| Formula | Symmetry | Functional | Total magnetic moment per atom [Bohr magnetons per atom] |
|---|---|---|---|
| MoGaO4 | I41/a, #88 | PBEsol | 0.17 |